First-principles data

We ran PBEsol on HSE06 geometries on F on O's site next to Sr on Hf's site in HfZrO4 [Pc] (polar orthorhombic phase, Hf and Zr in alternate (001) planes, charge 0, spin 1/2, on the O site with 2 Hf and 1 Zr at a mean 2.11 Å, about C1 symmetry, nucleus: O with 2 Hf at 2.12 to 2.19 Å, 1 O at 2.26 Å and 1 Zr at 2.26 Å, with the most spin) (remark: this charge is never the stable one; the defect's images may have set the spin's place) and found that its ¹⁷O isotropic hyperfine coupling constant is -35.7 MHz, its anisotropic part b of the ¹⁷O hyperfine interaction (A∥ = a_iso + 2b) is -68.4 MHz, its oxygen-17 quadrupole coupling constant (QCC) is -5.98 MHz and its spin density integrated over the atom's Voronoi cell is 0.441 electrons. When Be at the Zr position in monoclinic ZrO2 [P21/c, #14] (charge -1, spin 1/2, about C1 symmetry, nucleus: Zr with 7 O at 2.03 to 2.38 Å, 2.12 Å from the atom with the most spin) is calculated with PBEsol on HSE06 geometries (remark: this charge is never the stable one; the isotropic part is numerically unsure by about 3 MHz; the isotropic part lacks core polarization), the isotropic ⁹¹Zr HFCC is 14.6 MHz. When the displacement of 2 H2O from aqueous [Ce(H2O)8]³⁺ by one C7H4O3²⁻ ion to form [Ce(C7H4O3)(H2O)6]⁺ (ligand, in any protonation state: salicylate) is calculated with ωB97M-V/SMD//B3LYP-D4 with 12 explicit outer waters (remark: this method missed its lab check; the method's mean absolute error on like measurements is 2.5 log units), the log10 of the association constant at 25 °C is 10.4 and the standard Gibbs energy of reaction (ΔrG°) at 25 °C is -59.6 kJ mol⁻¹. We ran transition-state theory on HSE06-D3(BJ)//r2SCAN+rVV10 on the reaction O-SiH2(NEt2)* + H2O2 → O-SiH2(OOH)* + HNEt2 (co-reactant's ligand exchange; following O-H* + SiH2(NEt2)2 → O-SiH2(NEt2)* + HNEt2; the grafted Si is bonded to one O of the surface) on low-cristobalite SiO2(101) carrying 4.9 single (Q³) SiOH groups per 100 Å² (A_cell = 1.63 nm²) (remark: r2SCAN+rVV10 missed its lab check on barriers; other bonds change too) and found that its common logarithm of the reaction rate in s⁻¹ per open site under 1 Torr of reactant gas at 100 °C is 3.0, its common logarithm of the reaction rate in s⁻¹ per open site under 1 Torr of reactant gas at 200 °C is 2.7, its common logarithm of the reaction rate in s⁻¹ per open site under 1 Torr of reactant gas at 300 °C is 2.5, its common logarithm of the reaction rate in s⁻¹ per open site under 1 Torr of reactant gas at 400 °C is 2.4, its decadic logarithm of the unimolecular rate constant (s⁻¹) for reaction of the adsorbed complex at 100 °C is 6.7 and its decadic logarithm of the unimolecular rate constant (s⁻¹) for reaction of the adsorbed complex at 200 °C is 7.9.